Computed values

With DD-r2SCAN + one-dimensional multiphonon theory with HSE06 coupling, we obtain for Ag on Zn's site next to a vacancy of Zn in wurtzite ZnO (space group P63mc) (net spin 1 μB at charge 0 and 0 μB at charge -1) (remark: a lower electronic state was found; such values missed their lab check badly, and real capture can be far faster) a direct multiphonon-emission cross section for conduction-band electron capture at 300 K, q = 0 of 4.5e-20 cm².
With r2SCAN + one-dimensional multiphonon theory with HSE06 coupling, we obtain for C on Si's site next to a vacancy of N in beta-Si3N4 (space group P63/m) (on the N site with 3 Si neighbours at a mean 1.74 Å, net spin 1 μB at charge -2 and 0 μB at charge -3, in a metastable form at charge -2) (remark: it has rearranged away from the named sites; the same atoms are lower as another defect; from an extrapolated curve; other routes probably dominate; such values missed their lab check badly, and real capture can be far faster) a direct NMP hole capture cross section, 300 K, charge state -3 of 5.3e-19 cm².